At the LDA on r2SCAN+rVV10 geometries level, an M-phase (P21/c) Hf₀.₅Zr₀.₅O₂ (001) film with 6 layers of metal ions and vacuum on both sides (Hf and Zr in alternate planes, 2×1 cell, bare, doped with 1 Ce for Hf per 53 Å² cell, dopants in the outermost cation layer at the face with the lower vacuum level before doping) (remark: not checked against measurements) shows an E_sol per Ce (fluorite CeO₂ → monoclinic HfO₂) of -0.348 eV per Ce and a doping-induced shift in the vacuum-level offset (high-E_vac side minus low-E_vac side, as assigned before doping) of 0.60 eV.